{"compound": "Al3Sc", "space_group": "Pm-3m, #221", "system": "off-center substitutional Co at the Sc site", "method": "DFT-PBEsol", "remark": "it's magnetic in only some functionals", "local magnetic moment of the Co defect atom, positive when parallel to the cell's total moment [Bohr magnetons]": 0.00}
{"compound": "amorphous In-Ga-Zn oxide (In:Ga:Zn = 5:1:3)", "system": "In atom (bonded to 5 O; 3.86 Å from the defect) at an O vacancy holding one H (charge -1; as H on metal; the missing O was bonded to 1 Ga and 2 Zn; nearest metals Zn at 2.0 Å, Zn at 2.0 Å, Ga at 2.1 Å, In at 2.6 Å and Ga at 3.3 Å)", "method": "DFT (r2SCAN)", "remark": "such values missed their lab check, which had only other elements; a learned potential made the glass; metals trap two of the electrons, and in HSE06 such forms are almost never as stable as charge +1", "¹¹⁵In quadrupolar coupling constant C_Q [MHz]": -157, "quadrupole asymmetry parameter η": 0.47}
{"compound": "gamma-ZrNiH3", "system": "r²SCAN meta-GGA geometry, axes labelled b, c, a from longest to shortest", "method": "DFT-PBEsol", "ballistic conductance per unit area across the (111) plane [×10¹⁵ S/m²]": 0.563}
{"compound": "Ru(0001) with adsorbed CHCCHCC", "method": "rev-vdW-DF2", "nearest surface Ru distance from adsorbate C [Å]": 2.04, "maximum C-C bond length within the adsorbate [Å]": 1.43, "d_C–H of the adsorbed species [Å]": 1.09}